First-principles data

marcasite-type FeP2 [Pnnm], +3% biaxial strain in the (001) plane by GGA-PBEsol (remark: doubtful: the gap is so narrow that the bands may be inverted) → mean electron effective mass 0.98 electron masses